First-principles data

Within PET-OMat-S (machine-learned potential), AlAs4Ga3InP [Cm] is found to have a ΔE_f of -0.3 eV per atom.
Within GGA-PBE, W9Ga2Si16 [P1] (far pair) (remark: doubtful) is found to have a pair interaction energy E_int (negative values indicate attraction) of 0.146 eV.
Within MACE-MPA-0 (machine-learned potential), LaP4Y3 [I4/mmm] is found to have an atomic volume of 24 Å^3/atom.
Pb2CaWO6 [I4/m] was studied in r²SCAN, where its atomic volume equals 14 Å^3/atom.
the GeSi2(11-20) surface [P3m1] (H-terminated 7.8 Å slab) was studied in HSE03, where its computed lowest direct bandgap equals 1.692 eV.
ClIK2 [R-3m] was studied in WC, where its atomic volume equals 37 Å^3/atom.
Within GGA-PBE, the AlAsPSc(100) surface [Pmn2_1] (8.2-Å-thick slab) (remark: doubtful: the cells may differ in a second way, such as a distortion that only some of them made, so their differences needn't come from the stated change) is found to have a conduction band minimum below the vacuum level of 3.9 eV.
Zr(Ti) in CNNbTi [R3m] (substitution level 1/7) was studied in GGA-PBEsol, where its density of states within about 0.4 eV of the Fermi energy equals 0.334 states/eV per atom.
the Cu2Sb2Sr(100) surface [P4/nmm] (4.5-Å-thick slab) was studied in optB88-vdW, where its density of states within about 0.2 eV of the Fermi energy equals 0.428 states/eV per atom.
Within GGA-PBEsol, HfN3NbTi [I4mm] is found to have an atomic volume of 11 Å^3/atom.
Within GGA-PBEsol, Hf(Nb) in ilmenite-type lithium niobate (substitution level 1/8) is found to have a computed largest eigenvalue gap in the neighborhood of the Fermi level of 3.868 eV and a computed energy gap between occupied and unoccupied states of 0.000 eV. Experiment gives undoped LiNbO3 (trigonal, R3c) a band gap of 4.2 eV (single crystal).
Within GGA-PBEsol, the HfN2W(11-20) surface [P-6m2] (7.3-Å-thick slab) is found to have a density of states within about 0.2 eV of the Fermi energy of 0.552 states/eV per atom.
Within GGA-PBEsol, a (001) slab of BiPO4 (bismuth phosphate) [Cmcm] (7.2-Å-thick slab) is found to have a conduction band minimum below the vacuum level of 3.2 eV.
A sheet of NbS2 [P-3m1] (4 layers) was studied in PBE+D3(BJ), where its density of states within about 0.2 eV of the Fermi energy equals 0.552 states/eV per atom.
Within AM05, the hexagonal zinc telluride(11-20) surface [P6_3mc] (8.6-Å-thick slab) is found to have a valence band maximum below the vacuum level of 5.3 eV. In experiments on ZnTe (phase not stated), the ionisation energy is 5.76 eV (photothreshold).
Within GGA-PBEsol, the AsCeNi(11-20) surface [P6_3/mmc] (8.1-Å-thick slab) is found to have an electron work function of 3.5 eV.
Al(Sn) in GeMg2O6Sn [R3] (substitution level 1/4) was studied in GGA-PBE, where its lattice constant a equals 5.138 Å, its unit-cell parameter c equals 14.02 Å, its mean dopant-site bond length (CN = 6) equals 1.956 Å and its relative change in mean atomic volume equals -1.805 %.
Within HSE06@PBE, the orthorhombic indium monosulfide(001) surface (5.9-Å-thick slab) is found to have a computed band gap of 1.4 eV. Experimentally, bulk InS (orthorhombic, Pnnm) has a band gap of 2.07 eV (4.2 K).
GeMn2Si [P2_1] was studied in CHGNet 0.3.0 (machine-learned potential), where its atomic volume equals 12 Å^3/atom.
the orthorhombic magnesium silicon nitride(100) surface [Pna2_1] (13.2-Å-thick slab) was studied in GGA-PBEsol, where its conduction band minimum below the vacuum level equals 2.6 eV.
Within PET-OMAD-S (machine-learned potential), CHf3N3Zr [Amm2] is found to have a ΔE_f of -1.8 eV per atom.
Within r²SCAN, V(N)⁰ in Ge3N4 (germanium nitride) [I-43d] (28-atom host supercell, N-rich regime) (remark: doubtful: it includes the strain energy of another functional's geometry) is found to have a formation energy of 3.0 eV.
Within GGA-PBEsol, the Fe2PdPt(110) surface [Pmmm] (4.3-Å-thick slab) is found to have an E_surf of 2.0 J m-2.
Bi2PbSn [P3m1] was studied in GGA-PBE, where its atomic volume equals 39 Å^3/atom.